{"compound": "am-SiO2 with a surface OH concentration of 4.1 per nm²", "system": "I atom (in I2Si; bonded to Si; one of 2 alike) of the adsorbed product of the step O-H* + O-SiI3* → (O)2SiI2* + HI (earlier: SiI4 binds at O-H and loses I as HI), at a coverage of 0.69/nm²", "method": "r2SCAN+rVV10", "remark": "one small patch, and a learned potential made the glass; the surface is metastable, as it has a lower form; the product may have lower forms", "bond length I-Si [Å]": 2.43, "height above the adsorbate-free surface's top heavy atom [Å]": 2.2}